DFT results

Calculations on NaBaCrH6 [F-43m] with DFT (r2SCAN) yield a magnetic moment per atom of 0.00 μB/atom. With r2SCAN+rVV10, we obtain for HgBO2 [P-1] a ρ of 6.94 g/cm³, a signed distance to the hull of all other phases (positive above) of 33 meV per atom and a cohesive energy per atom of 4.90 eV atom⁻¹. With r2SCAN+U, we obtain for NaMn2ScO4 [Cmmm] a ρ of 4.48 g/cm³. With DFT (r2SCAN), we obtain for Ta2MnB2 [P4/mbm] a V/N of 11.2 Å³ per atom. Calculations on Eu3SbBr3 [Pm-3m] with DFT (r2SCAN) yield a modulus of elasticity in shear of 19.6 GPa and a modulus of elasticity of 48 GPa. Calculations on SbP2Se3Cl3 [P31m] with r2SCAN+rVV10 yield a ρ of 3.26 g/cm³ and a cohesive energy per atom of 2.90 eV atom⁻¹. With r2SCAN+rVV10, we obtain for Rb2PdSe2S4 [P42/m] a magnetic moment per atom of 0.00 μB/atom. Calculations on (N3S4)(HSO4) [P1] with DFT (r2SCAN) yield an E_form of -0.30 eV atom⁻¹. With r2SCAN+rVV10, we obtain for SrC2O2N2 [P21/c] a bulk elastic modulus of 89 GPa. With hybrid DFT (HSE06), we obtain for Mg2CdSb2 [P3m1] an E_form of -0.34 eV atom⁻¹. With DFT (r2SCAN), we obtain for LaMgIn [P-62m] a magnetic moment per atom of 0.00 μB/atom. Calculations on Rb2NiCl6 [P-3m1] with DD-r2SCANH with spin-orbit coupling yield a theoretical energy gap of 2.45 eV.